Al2Te2ClBr (Cm) was studied in HSE06+D3, where its theoretical energy band gap equals 3.07 eV. WGe2 (P6222) was studied in HSE06, where its lowest Γ-point phonon frequency excluding acoustic modes (imaginary reported as negative) equals 118.0 cm-1.